Calculated properties

HSE predicts that N on O's site next to N on O's site in theta-Al2O3 (C2/m) (charge -1, spin 1/2, on the O site with 3 Al at a mean 1.79 Å and the O site with 3 Al at a mean 1.79 Å, about C2h symmetry, nucleus: O with 3 Al at 1.75 to 1.90 Å, 2.81 Å from the atom with the most spin, mean of 4 alike) (remark: this charge is never the stable one) has a ¹⁷O A-tensor eigenvalue of smallest magnitude of -0.17 MHz, an intermediate-magnitude principal value of the ¹⁷O hyperfine tensor of -0.24 MHz, a ¹⁷O principal hyperfine coupling constant (largest in magnitude) of -3.24 MHz and a core-polarization contribution to the ¹⁷O isotropic hyperfine coupling constant of 0.64 MHz.

HSE gives a defect pair of Zn substituting for Ga and the H interstitial in beta-Ga2O3 (charge +1, spin 1/2, on the Ga site with 4 O at a mean 1.84 Å, about C1 symmetry, nucleus: O with 3 Ga at 1.86 to 2.01 Å, 2.43 Å from the atom with the most spin) a ¹⁷O A-tensor eigenvalue of smallest magnitude of -12.4 MHz, an intermediate-magnitude principal value of the ¹⁷O hyperfine tensor of -12.5 MHz, a ¹⁷O principal hyperfine coupling constant (largest in magnitude) of -116 MHz and a core-polarization contribution to the ¹⁷O isotropic hyperfine coupling constant of 29.4 MHz.

HSE gives a defect pair of In substituting for Hf and the H interstitial in baddeleyite-type HfO2 (charge +1, spin 1/2, about C1 symmetry, nucleus: O with 2 Hf at 2.07 to 2.11 Å and 1 O at 2.32 Å, with the most spin) a ¹⁷O A-tensor eigenvalue of smallest magnitude of 48.0 MHz, an intermediate-magnitude principal value of the ¹⁷O hyperfine tensor of 49.7 MHz, a ¹⁷O principal hyperfine coupling constant (largest in magnitude) of -245 MHz and a core-polarization contribution to the ¹⁷O isotropic hyperfine coupling constant of 84.0 MHz.

HSE predicts that a defect pair of Mg substituting for Hf and Ti substituting for Hf in ordered Hf0.5Zr0.5O2 (No. 7) (polar orthorhombic phase, Hf and Zr in alternate (001) planes, charge -1, spin 1/2, about C1 symmetry, nucleus: O with 1 Mg at 2.10 Å, 1 Hf at 2.28 Å and 1 Zr at 2.29 Å, with the most spin) (remark: this charge is never the stable one) has a ¹⁷O A-tensor eigenvalue of smallest magnitude of 79.9 MHz, an intermediate-magnitude principal value of the ¹⁷O hyperfine tensor of 81.2 MHz, a ¹⁷O principal hyperfine coupling constant (largest in magnitude) of -304 MHz and a core-polarization contribution to the ¹⁷O isotropic hyperfine coupling constant of 109 MHz.